DFT results

When double perovskite HoNbO6Sr2 is calculated with r2SCAN, the B/G ratio is 1.88, the longitudinal speed of sound is 6.41 km s⁻¹, the speed of sound (transverse waves) is 3.58 km s⁻¹, the mean acoustic wave velocity is 3.98 km s⁻¹, the T_Debye is 492 K and the κ_ph,min is 1.3 W/mK.
When BaSr2IrO6 (P21/c) is calculated with r2SCAN, the total magnetic moment per atom is 0.00 Bohr magnetons per atom.